Computed values

| formula | space group | theory | result |
|---|---|---|---|
| AgZn8Ga2 | C2/m | r2SCAN | plasma frequency 5.81 eV; rms Fermi velocity 9.80 ×10⁵ m/s; resistivity times mean free path 15.5 ×10⁻¹⁶ Ω m²; lowest plasma frequency 4.85 eV; highest plasma frequency 7.03 eV; resistivity times mean free path along best axis 11.2 ×10⁻¹⁶ Ω m² |
| MnNi4Cu | P2_1/m | r2SCAN | plasma frequency 5.34 eV; rms Fermi velocity 4.21 ×10⁵ m/s; resistivity times mean free path 9.77 ×10⁻¹⁶ Ω m²; lowest plasma frequency 5.08 eV; highest plasma frequency 5.53 eV; resistivity times mean free path along best axis 8.63 ×10⁻¹⁶ Ω m² |
| TiIrPdAl | F-43m | r2SCAN | plasma frequency 4.37 eV; rms Fermi velocity 4.27 ×10⁵ m/s; resistivity times mean free path 11.0 ×10⁻¹⁶ Ω m² |
| Ba3SrAm2Ir2O12 | P-4 | r2SCAN | plasma frequency 1.18 eV; rms Fermi velocity 1.76 ×10⁵ m/s; resistivity times mean free path 65.0 ×10⁻¹⁶ Ω m²; lowest plasma frequency 1.11 eV; highest plasma frequency 1.31 eV; resistivity times mean free path along best axis 50.9 ×10⁻¹⁶ Ω m² |